Simulation summary

lithium tetrabromopalladate(II) (space group P4/mmm, #123) | DFT-LDA | direction-averaged hole mass mh (harmonic mean) 1.250 m_e
HfSnO₄ (space group P4̄m2, #115) | CHGNet 0.3.0 (machine-learned potential) | volume 11.6 Å³ per atom
ErHf₂Zr (space group Pmm2, #25) | SevenNet-0 (machine-learned potential) | bulk modulus B 85 GPa
ordered WSe₁.₂₅Te₀.₇₅ (space group Cm, #8) | PBE+D3(BJ) | direction-averaged hole mass mh (harmonic mean) 1.025 m_e